{"compound": "Li2C2N8·2H2O", "space_group": "P-1, #2", "system": "at 300 K", "method": "r2SCAN+rVV10", "four phonon percent of heat carrying phonons scattering": 14, "tunnelling percent of conductivity": 3}
{"compound": "alpha-(O2)AuF6", "method": "r2SCAN+rVV10", "field gradient Vzz (Au) [×10²¹ V/m²]": -7.37, "field gradient's asymmetry (Au)": 0.25, "quadrupole coupling size (Au) [MHz]": 97.4, "highest NQR line (Au) [MHz]": 49.2}
{"compound": "Ca2CuAuN", "space_group": "P21/m, #11", "method": "r²SCAN", "field gradient Vzz (Au) [×10²¹ V/m²]": -31.7, "field gradient's asymmetry (Au)": 0.45}
{"compound": "RbNaPdAs", "space_group": "P21/m, #11", "method": "r2SCAN+rVV10", "net magnetic moment [μB/atom]": 0.00}
{"compound": "LaCu2PuO2Se2", "space_group": "P4mm, #99", "method": "r²SCAN", "mean Bader basin volume (La) [Å³]": 19.1, "mean Bader basin volume (Cu) [Å³]": 13.5, "mean Bader basin volume (Pu) [Å³]": 19.1, "mean Bader basin volume (O) [Å³]": 12.5, "mean Bader basin volume (Se) [Å³]": 25.5}
{"compound": "rutile TiO2", "system": "substitutional Pt impurity at the Ti site (Pt(Ti)), in the growth that favours it most", "method": "r2SCAN with HSE06 band edges", "formation energy with Fermi level in mid gap [eV]": 0.42}
{"compound": "FrSc(SeO4)2", "space_group": "P-3, #147", "system": "substitutional Mg impurity at the Sc site (Mg(Sc)), in equilibrium with the phases into which the crystal would decompose", "method": "r2SCAN with HSE06 band edges", "remark": "further charges may be stable", "formation energy with Fermi level in mid gap [eV]": 0.07}
{"compound": "Cs6AlS4", "space_group": "P63mc, #186", "method": "r2SCAN+rVV10", "electrons per atom (filled shells, Cs 5p)": 5.9, "band centre from the valence band top (filled shells, Cs 5p) [eV]": -10.70, "electrons per atom (filled shells, Al 3p)": 1.7, "electrons per atom (filled shells, S 3p)": 5.2, "band centre from the valence band top (filled shells, S 3p) [eV]": -3.41}
{"compound": "amorphous Cu51La49", "method": "r²SCAN", "remark": "a learned potential made the glass; the density missed its lab check", "mean coordination by solid-angle shells": 11.440, "mean bond length by solid-angle shells [Å]": 3.204}
{"compound": "Ag4HgGe2S7", "space_group": "Cc, #9", "method": "r²SCAN", "rms displacement along one axis at 0 K (Ag) [Å]": 0.058, "rms displacement along one axis at 0 K (Hg) [Å]": 0.050, "rms displacement along one axis at 0 K (Ge) [Å]": 0.043, "rms displacement along one axis at 0 K (S) [Å]": 0.056}
{"compound": "MgTi2MnIr2Ga2", "space_group": "P-4m2, #115", "method": "r2SCAN + SOC", "magnetic anisotropy constant [MJ/m³]": -0.12, "magnetic anisotropy energy [meV per magnetic atom]": -0.086}
{"compound": "MnPd6Cu", "space_group": "Fm-3m, #225", "method": "r2SCAN + SOC", "magnetic anisotropy constant [MJ/m³]": 0.066, "magnetic anisotropy energy [meV per magnetic atom]": 0.048}
{"compound": "Mn2Pd3Pt4", "space_group": "C2/m, #12", "method": "r2SCAN + SOC", "magnetic anisotropy constant [MJ/m³]": 3.46, "magnetic anisotropy energy [meV per magnetic atom]": 1.5}
{"compound": "HfRu2IrB", "space_group": "P4/mmm, #123", "method": "r²SCAN", "field gradient Vzz (B) [×10²¹ V/m²]": -0.12, "quadrupole coupling size (B) [MHz]": 0.119, "highest NQR line (B) [MHz]": 0.060}
{"compound": "tetragonal Ba2ZrO4 (001)/orthorhombic FeSe2 (101) heterostructure", "method": "r2SCAN+rVV10 with HSE06 band edges", "valence offset (film less substrate) [eV]": -0.41, "conduction offset (film less substrate) [eV]": 2.64}
{"compound": "La(CO3)F", "space_group": "P-62m, #189", "system": "substitutional Ca impurity at the La site (Ca(La)), in the growth that favours it most", "method": "r2SCAN with HSE06 band edges", "remark": "further charges may be stable; The perfect crystal gains by a distortion that a defect or a carrier set off in another calculation, so it is probably unstable at 0 K, and these numbers are for the undistorted form", "formation energy with Fermi level in mid gap [eV]": -0.82}
{"compound": "BaWTeO5F2", "space_group": "P21/c, #14", "system": "substitutional La impurity at the Ba site (La(Ba)), in the growth that favours it most", "method": "r2SCAN with HSE06 band edges", "remark": "further charges may be stable", "formation energy with Fermi level in mid gap [eV]": 0.71}
{"compound": "V7Co", "space_group": "I4/mmm, #139", "method": "r²SCAN", "bulk over shear modulus": 3.19}
{"compound": "Ta3Nb2Au", "space_group": "P4/mmm, #123", "system": "197Au Mössbauer spectrum", "method": "r²SCAN", "quadrupole splitting (Au) [mm/s]": -1.82, "field gradient Vzz (Au) [×10²¹ V/m²]": -17.2, "field gradient's asymmetry (Au)": 0.00}
{"compound": "FeCo3B4", "space_group": "Pm, #6", "method": "r2SCAN + SOC", "orbital moments (spins along [1 0 0.34], Fe) [μB]": 0.028, "orbital moments (spins along [−0.58 0 1], Fe) [μB]": 0.020}
{"compound": "FeN2Se2", "space_group": "C2/m, #12", "method": "r2SCAN+rVV10", "field gradient Vzz (Fe) [×10²¹ V/m²]": 8.93, "field gradient's asymmetry (Fe)": 0.16, "field gradient Vzz (N) [×10²¹ V/m²]": -11.6, "field gradient's asymmetry (N)": 0.01, "quadrupole coupling size (N) [MHz]": 5.75, "highest NQR line (N) [MHz]": 4.32}
{"compound": "BaSrAuSi3", "space_group": "Fmmm", "system": "197Au Mössbauer spectrum", "method": "r²SCAN", "quadrupole splitting (Au) [mm/s]": 4.54, "field gradient Vzz (Au) [×10²¹ V/m²]": 42.8, "field gradient's asymmetry (Au)": 0.03}
{"compound": "CaYNi", "space_group": "C2/m, #12", "method": "r²SCAN", "field gradient Vzz (Ca) [×10²¹ V/m²]": -2.64, "field gradient's asymmetry (Ca)": 0.81, "quadrupole coupling size (Ca) [MHz]": 2.60, "highest NQR line (Ca) [MHz]": 0.519, "field gradient Vzz (Y) [×10²¹ V/m²]": 3.52, "field gradient's asymmetry (Y)": 0.06}
{"compound": "Mn3Co3Ga2", "space_group": "Pmmm", "method": "r2SCAN + SOC", "magnetic anisotropy constant [MJ/m³]": 0.15, "magnetic anisotropy energy [meV per magnetic atom]": 0.016, "magnetic anisotropy field [T]": 0.22, "magnetic hardness parameter": 0.25, "bound on the energy product [kJ/m³]": 269}